SevenNet-0 (machine-learned potential) predicts that cubic PbTiO3 (space group Pm-3m) (relaxed from Pmmm) has an energy relative to the I4/m structure of 45.08 meV/atom.